Calculations on an interstitial H atom paired with a vacant Hf site (H(i)–Va(Hf)) in monoclinic hafnia (P21/c) (total magnetic moment 1 μB for q = -2 and 0 μB for q = -3) with hybrid DFT (HSE06) (remark: one charge is never the lowest (negative U); the host also self-traps holes; such energies were too low in their lab check) yield an Eem^vert (h⁺ capture, initial q = -3) of 0.38 eV and an E_opt (vertical), hole photoionization to the valence band from charge -2 of 3.29 eV.
Calculations on Co on the Ga site (Co(Ga)) in beta-gallium(III) oxide (Ga site with 6 O ligands, mean bond length 2.00 Å, net spin moment 0 μB when the charge is 0 and 1 μB when it is -1, metastable geometry at charge -1) with DFT (r2SCAN) (remark: the spin is unsure; a lower electronic state was found; the host also self-traps holes; such energies were too low in their lab check) yield an Eem^vert (h⁺ capture, initial q = -1) of 1.69 eV.
With DD-r2SCAN, we obtain for interstitial O in cubic Y2O3 (Ia-3) (net spin 1 μB at charge +1 and 0 μB at charge 0) (remark: such values missed their lab check) a vertical PL energy, conduction band electron captured by the defect at q = +1 of 3.69 eV.
Calculations on C on the O site (C(O)) in hexagonal lanthana (spin-polarized, total moment 1 μB at charge state +1 and 2 μB at charge state 0, not the lowest-energy structure but a metastable one at charge state +1) with HISS (remark: one charge is never the lowest (negative U); a lower electronic state was found; the host also self-traps holes; such values missed their lab check) yield an Eem^vert (h⁺ capture, initial q = 0) of 1.48 eV and an E_opt (vertical), hole photoionization to the valence band from charge +1 of 3.13 eV.
With hybrid DFT (HSE06), we obtain for a substitutional S atom (S(C)) in diamond (carbon) (total magnetic moment 0 μB for q = +2 and 1 μB for q = +1) (remark: such energies were too low in their lab check) a vertical PL energy, conduction band electron captured by the defect at q = +2 of 2.41 eV, an E_opt (vertical), electron photoionization to the conduction band from charge +1 of 3.36 eV, an Eem^vert (h⁺ capture, initial q = +1) of 1.94 eV and an E_opt (vertical), hole photoionization to the valence band from charge +2 of 2.89 eV.
With HISS, we obtain for Sb on Hf's site in HfZrO4 (Pc) (net spin 1 μB at charge -2 and 0 μB at charge -3, in a metastable form at charge -2) (remark: one charge is never the lowest (negative U); the same atoms are lower as another defect; the host also self-traps holes; such values missed their lab check) an Eem^vert (h⁺ capture, initial q = -3) of 4.07 eV and an E_opt (vertical), hole photoionization to the valence band from charge -2 of 6.46 eV.
With DFT (r2SCAN), we obtain for C on the N site (C(N)) in cubic boron nitride (total magnetic moment 0 μB for q = +1 and 1 μB for q = 0) (remark: one charge would lose its carrier to a band; such energies were too low in their lab check) a vertical PL energy, conduction band electron captured by the defect at q = +1 of 4.72 eV and an E_opt (vertical), hole photoionization to the valence band from charge +1 of 0.27 eV.
With DFT (r2SCAN), we obtain for an interstitial O atom paired with a substitutional Au atom (O(i)–Au(Si)) in silicon (total magnetic moment 0 μB for q = +1 and 1 μB for q = 0) (remark: such energies were too low in their lab check) a vertical PL energy, conduction band electron captured by the defect at q = +1 of 0.57 eV, an E_opt (vertical), electron photoionization to the conduction band from charge 0 of 0.70 eV, an Eem^vert (h⁺ capture, initial q = 0) of 0.07 eV and an E_opt (vertical), hole photoionization to the valence band from charge +1 of 0.21 eV.